Ni$_2$SiO$_4$ spinel by r2SCAN+U → thermal-conductivity-weighted median phonon mean free path Λ$_{50}$ at room temperature (Boltzmann transport, r2SCAN with Hubbard U) 123.1 nm, relative weight of four-phonon processes in the scattering of heat-conducting phonons at room temperature (r2SCAN+U Boltzmann transport) 3.0 %
Ba$_2$Ni$_3$N$_2$ (space group Aea2) by r2SCAN+DMFT at 600 K with no U on the anions, paramagnetic, from the conductivity under 0.5 eV → DMFT plasma frequency from the optical conductivity below 0.5 eV 2.49 eV
GaPSe2S2 (space group P21/c) by an optimally tuned hybrid (PBE-based) → tuned fraction of short-range exact exchange 33.6 %, mean-square spread of the Wannier orbital chosen for optimal tuning 2.28 Å²
SrAlGeF (space group P3m1) by DFT-r2SCAN → bulk modulus K 59 GPa
HfTa5Mo6 (space group Immm) by r2SCAN+rVV10 → E$_f$ -0.2 eV/atom
TaIr$_8$ (space group I4/mmm) by the Boltzmann equation for a metal (on r2SCAN's electron-phonon coupling, with PBEsol's spin-orbit correction) → electronic mean free path ℓ at room temperature from r²SCAN, with any spin–orbit coupling correction included 4.9 nm, resistivity due to phonon scattering at room temperature, calculated with the r2SCAN functional and any correction for spin-orbit interaction 23.37 micro-ohm cm, ρ(300 K) for 8 nm × 8 nm wire (r2SCAN, SOC-corrected where applicable) 27.7 micro-ohm cm, electron Drude lifetime τ$_D$ at room temperature from r2SCAN, with spin–orbit correction if any 8.5 fs, electrical resistivity anisotropy ratio (max/min) 1.56, electrical resistivity due to phonon scattering at room temperature along the least resistive direction 17.78 micro-ohm cm
SrNi$_2$Ge (space group P6$_3$/mmc) by r2SCAN+rVV10 → total magnetic moment per atom 0.0 μB per atom
Y$_3$InO$_6$ (space group Ia-3) by HSEsol → volume per atom 14 Å³/atom
Ba$_2$PtGe$_3$ (space group P6/mmm), spin-orbit: if heavy by the bands' velocities (r2SCAN, with PBEsol's spin-orbit correction) → r²SCAN intraband plasma frequency with spin-orbit coupling correction, if any 2.28 eV
SmSc(BO3)2 (space group R-3) by DFT-HSE06 (remark: 4f moments left out) → total magnetic moment per atom 0.0 μB per atom
Mg$_2$SnSiN$_4$ (space group I-42m) by DFT-HSE06 → calculated min. direct gap 3.18 eV
Zr$_2$Te$_3$(11-20) surface (space group R-3) by DFT-r2SCAN → surface energy 0.6 J/m2
BaBe$_2$N$_2$ (space group I4/mcm) by DFT-r2SCAN → G 64 GPa, Young's modulus 159 GPa
CaMn2SnO6 (space group P21), temperature: 300 by Boltzmann equation in r2SCAN+U (remark: without scattering by spins) → r2SCAN+U direction-averaged lattice thermal conductivity κ$_L$ at room temperature 4.09 W/m-K, r2SCAN+U BTE phonon thermal conductivity κ$_{ph}$ in the direction of poorest heat conduction at room temperature 3.94 W/m-K, ratio of κ$_{ph}$ along the most conductive direction to that along the least conductive (300 K, Boltzmann equation, r²SCAN+U) 1.08
Ra$_2$Mn$_2$Sb$_2$O (space group P6$_3$/mmc) by r2SCAN+rVV10 → maximum on-site magnetic moment 3.72 μ_B, J$_s$ 0.00 T, FM stabilisation energy against the most favourable competing order -88 meV per magnetic atom
LaCO (space group C2/m) by G₀W₀@r2SCAN → offset of the lowest direct bandgap above the fundamental bandgap in one-shot GW before excitonic corrections 0.00 eV